Calculated properties

a-GaZnO (Ga:Zn = 2:1), Ga atom (bonded to 4 O; 3.55 Å from the defect) at an O vacancy (charge +2; the missing O was bonded to 2 Ga and 1 Zn; nearest metals Ga at 1.9 Å, Ga at 2.2 Å, Zn at 2.5 Å, Ga at 3.4 Å and Ga at 3.5 Å) by LAK on r²SCAN geometries (remark: such values missed their lab check; a learned potential made the glass) → quadrupole coupling C_Q of ⁷¹Ga -18.5 MHz
amorphous 1:3:2 indium-gallium-zinc oxide, Ga atom (bonded to 4 O; 3.82 Å from the defect) at an O vacancy with one H 3.6 Å away (charge -1; as H on metal; the missing O was bonded to 1 Ga and 3 Zn; the metals nearest to the vacant site are Zn at 1.2 Å, Ga at 1.6 Å, Zn at 2.4 Å, Ga at 3.0 Å and Ga at 3.5 Å) by LAK on r²SCAN geometries (remark: such values missed their lab check; a learned potential made the glass; metals trap two of the electrons, and in HSE06 such forms are almost never as stable as charge +1; the sign means little, as η is near 1) → quadrupole coupling C_Q of ⁷¹Ga -14.2 MHz